Computed values

We ran r²SCAN on Ti2Cu intermetallic in Fmmm and found that its electronic DOS in a window of about ±0.4 eV centered on the Fermi energy is 0.655 states/eV per atom.

When a neutral Zr-on-Bi antisite in Zr6FeBi2 in P31m (27-atom cell, from the pure elements) is calculated with r2SCAN+SOC (remark: doubtful: it includes the strain energy of another functional's geometry), the E_form is 2.04 eV.